RbK2UCl6 (R3); r2SCAN+U; mn* parallel to the (001) plane: 3.0 m0; me*[001]: 2.0 m0
K2SnF6·H2O (Fddd); r²SCAN; me* along b: 0.69 m0; electron effective mass along the a axis: 0.76 m0; me*[001]: 0.76 m0
KTlSe (P21/m); r2SCAN+rVV10; me* along b: 0.35 m0; effective mass mn* for electrons 17° away from [101]: 0.36 m0; effective mass mn* for electrons 4° away from [10−1]: 0.70 m0
BaRh2Si9 (C2/c); r²SCAN; conduction-band effective mass at 7° from the a axis: 0.54 m0; me* along b: 0.65 m0; effective mass of electrons at an angle of 7° to the normal of the ab plane: 1.8 m0
potassium metaphosphate (KPO3) (Pnma); r²SCAN; me*[001]: 0.52 m0; electron effective mass along the a axis: 0.55 m0; me* along b: 0.57 m0
C2H2Cu3I2N3 (P2/c); r2SCAN+rVV10; electron effective mass along the a axis: 1.4 m0; me* along b: 1.8 m0; electron effective mass perpendicular to the ab plane: 27 m0
scandium(III) formate (Sc(HCO2)3) (R-3c); r2SCAN+rVV10; mn* parallel to the (001) plane: 7.2 m0; me*[001]: 0.64 m0
GdTiO3 (Pnma); r2SCAN+U; me*[001]: 2.8 m0; electron effective mass along the a axis: 3.0 m0; me* along b: 3.7 m0
NaHgAs (Fddd); r2SCAN+rVV10; me*[001]: 0.32 m0; me* along b: 0.34 m0; electron effective mass along the a axis: 0.47 m0
Na3Mg2TaO6 (C2/m); r²SCAN; me* along b: 1.5 m0; electron effective mass m* along a direction tilted 3° from the reciprocal axis a*: 1.8 m0; electron effective mass in a direction tilted 3 degrees from the c axis: 3.5 m0
Na2Pb3UTe6 (C2/m); r2SCAN+rVV10; effective mass mn* for electrons 5° away from [101]: 6.2 m0; me* along b: 8.8 m0; effective mass mn* for electrons 5° away from [10−1]: 17 m0
Hg3BeSe4 (I-42m); r2SCAN+rVV10; mn* parallel to the (001) plane: 0.044 m0; me*[001]: 0.066 m0
C25H34O3 (P1); r2SCAN+rVV10; me* along b: 9.8 m0
CaCuCo2F8 (Cmmm); r2SCAN+U; electron effective mass along the a axis: 11 m0
Ba3WN4 (Pbca); r²SCAN; electron effective mass along the a axis: 0.73 m0; me*[001]: 0.81 m0; me* along b: 2.7 m0
BaLaAgSe2S (Cmcm); r2SCAN+rVV10; electron effective mass along the a axis: 0.50 m0; me* along b: 0.77 m0; me*[001]: 1.0 m0
ZnMnTeSe (R3m); r2SCAN+rVV10; mn* parallel to the (001) plane: 2.6 m0; me*[001]: 0.65 m0
MgZnMnO4 (Imma); r2SCAN+U; me* along b: 0.95 m0; electron effective mass along the a axis: 0.99 m0; me*[001]: 3.7 m0
C2H8Li2N10O3 (P-1); r2SCAN+rVV10; conduction-band effective mass 17° off the ac-plane normal: 3.7 m0; conduction-band effective mass at 17° from the a axis: 5.4 m0
MgSb2F8 (C2/m); r2SCAN+rVV10; me* along b: 0.83 m0; effective mass of electrons at an angle of 29° to the normal of the ab plane: 1.1 m0; effective mass mn* for electrons 7° away from [10−1]: 3.2 m0
Ba2WS5 (I4mm); r2SCAN+rVV10; mn* parallel to the (001) plane: 0.65 m0; me*[001]: 2.9 m0
NaZnVO4 (I-4); r²SCAN; mn* parallel to the (001) plane: 2.0 m0; me*[001]: 1.8 m0
K2MgZrSe4 (P2/m); r2SCAN+rVV10; me* along b: 0.25 m0; electron effective mass along [101]: 1.1 m0; effective mass mn* for electrons 8° away from [10−1]: 12 m0
K2TbPuTe4 (P2/m); r2SCAN+rVV10; me* along b: 5.5 m0; electron effective mass along the a axis: 16 m0; electron effective mass perpendicular to the ab plane: 49 m0